formula, space group, method, lowest optical phonon frequency at Γ (imaginary shown as negative) [1/cm]
Ti4SnS10, C2/m, PET-OMAD-S+D3(BJ) (machine-learned potential), 52.86